Calculated properties

H interstitial near the Ge(111) interface with GeO2 (2.9 Å into the Ge from interface 1, bonded to 1 Ge at charge +1, bonded to 1 Ge at charge -1) was studied in HISS (remark: one site in one model; the same calculation in HSE06 missed its lab check), where its (0/-1) charge transition level above the Ge VBM equals 0.63 eV.